Simulation summary

At the LAK on r²SCAN geometries level, an O atom (bonded to 3 In and 1 Ga; 3.46 Å from the defect) at an O vacancy holding two H (charge +2; as one H on metal and a hydroxyl; the missing O was bonded to 3 In and 1 Ga; nearest metals Ga at 2.0 Å, In at 2.1 Å, In at 2.2 Å, In at 2.4 Å and In at 3.6 Å) in amorphous oxide of In and Ga in the atomic ratio 3:1 (remark: such values missed their lab check; a learned potential made the glass) shows a C_Q(¹⁷O) of 2.57 MHz.

At the HSE06 on r²SCAN geometries level, an O atom (bonded to 1 In, 1 Ga and 1 Zn; 2.57 Å from the defect) at an O vacancy (charge 0; the missing O was bonded to 1 In, 1 Ga and 1 Zn; nearest metals Zn at 1.5 Å, In at 1.6 Å, Ga at 2.6 Å, Ga at 3.3 Å and In at 3.7 Å) in non-crystalline InGaZnO4 formed by cooling at 3 kelvin per picosecond (remark: such values missed their lab check; a learned potential made the glass) shows a C_Q(¹⁷O) of 3.45 MHz.

At the DFT (r2SCAN) level, an O atom (bonded to 4 In; 2.92 Å from the defect) at an O vacancy (charge 0; the missing O was bonded to 3 In and 1 Zn; nearest metals In at 2.1 Å, Zn at 2.1 Å, In at 2.1 Å, In at 2.4 Å and In at 3.8 Å) in amorphous oxide of In and Zn in the atomic ratio 5:1 (remark: such values missed their lab check; a learned potential made the glass; it may ionize in a larger cell) shows a C_Q(¹⁷O) of -2.15 MHz and an EFG asymmetry parameter η of 0.62.

At the DFT (r2SCAN) level, an O atom (bonded to 3 In and 1 Zn; 3.29 Å from the defect) at an O vacancy with one H 2.8 Å away (charge -1; as H on metal; the missing O was bonded to 3 In; the metals nearest to the vacant site are In at 1.4 Å, Zn at 2.0 Å, Zn at 2.4 Å, In at 2.5 Å and Zn at 3.2 Å) in amorphous oxide of In and Zn in the atomic ratio 2:1 (remark: such values missed their lab check; a learned potential made the glass; the structure isn't a minimum in HSE06; it may ionize in a larger cell; metals trap two of the electrons, and in HSE06 such forms are almost never as stable as charge +1) shows a C_Q(¹⁷O) of -2.51 MHz and an EFG asymmetry parameter η of 0.68.

At the LAK on r²SCAN geometries level, an O atom (bonded to 1 In, 1 Ga and 2 Zn; to 1 In and 2 Zn without the defect; 3.44 Å from the defect) at interstitial H (charge +1; as a hydroxyl; nearest metals Zn at 2.3 Å, Ga at 2.5 Å, Zn at 2.5 Å, In at 2.7 Å and Ga at 2.9 Å) in a-In–Ga–Zn–O with cation ratio In:Ga:Zn = 2:1:2 (remark: such values missed their lab check; a learned potential made the glass) shows a C_Q(¹⁷O) of 2.34 MHz.

According to HSE06 on r²SCAN geometries, an O atom (bonded to 3 In and 1 Zn; 2.84 Å from the defect) at an O vacancy (charge 0; the missing O was bonded to 2 In and 2 Zn; nearest metals Zn at 1.7 Å, In at 1.9 Å, In at 2.3 Å, Zn at 2.3 Å and Zn at 2.9 Å) in amorphous oxide of In and Zn in the atomic ratio 1:5 (remark: such values missed their lab check; a learned potential made the glass; it may ionize in a larger cell) has a C_Q(¹⁷O) of 2.89 MHz.

According to DFT (r2SCAN), an O atom (bonded to 2 Ga and 1 Zn; 3.45 Å from the defect) at interstitial H (charge +1; as a hydroxyl; nearest metals Ga at 2.5 Å, Ga at 2.6 Å, Ga at 3.1 Å, Ga at 3.4 Å and Ga at 3.5 Å) in amorphous oxide of Ga and Zn in the atomic ratio 5:1 (remark: such values missed their lab check; a learned potential made the glass) has a C_Q(¹⁷O) of 6.04 MHz and an EFG asymmetry parameter η of 0.66.

At the HSE06 on r²SCAN geometries level, an O atom (bonded to 3 Ga at 1.88 to 2.07 Å) in amorphous oxide of In and Ga in the atomic ratio 1:5 (quenched structure 3, no defects) (remark: such values missed their lab check; a learned potential made the glass) shows a C_Q(¹⁷O) of 5.58 MHz.

At the DFT (r2SCAN) level, an O atom (bonded to 1 In and 2 Ga at 1.84 to 2.14 Å) in amorphous oxide of In and Ga in the atomic ratio 1:2 (quenched structure 6, no defects) (remark: such values missed their lab check; a learned potential made the glass) shows a C_Q(¹⁷O) of 6.60 MHz and an EFG asymmetry parameter η of 0.52.

According to HSE06 on r²SCAN geometries, an O atom (bonded to 2 Ga and 1 Zn at 1.82 to 2.02 Å) in amorphous oxide of Ga and Zn in the atomic ratio 1:1 (quenched structure 7, no defects) (remark: such values missed their lab check; a learned potential made the glass) has a C_Q(¹⁷O) of 5.11 MHz.

According to HSE06 on r²SCAN geometries, an O atom (bonded to 2 Ga and 1 Zn; 2.60 Å from the defect) at interstitial H (charge -1; as a hydroxyl; nearest metals Ga at 2.4 Å, Ga at 2.6 Å, Ga at 2.9 Å, Zn at 3.0 Å and Ga at 3.1 Å) in amorphous Ga-Zn oxide (Ga:Zn = 2:1) (remark: such values missed their lab check; a learned potential made the glass; metals trap two of the electrons) has a C_Q(¹⁷O) of 5.30 MHz.

According to LAK on r²SCAN geometries, an O atom (bonded to 2 In and 1 Ga; 2.68 Å from the defect) at interstitial H (charge -1; as H on metal; nearest metals Zn at 1.6 Å, In at 2.0 Å, In at 2.7 Å, Ga at 3.1 Å and In at 3.4 Å) in amorphous In-Ga-Zn oxide (In:Ga:Zn = 3:1:1) (remark: such values missed their lab check; a learned potential made the glass; usually not the lowest form at this charge) has a C_Q(¹⁷O) of 2.85 MHz.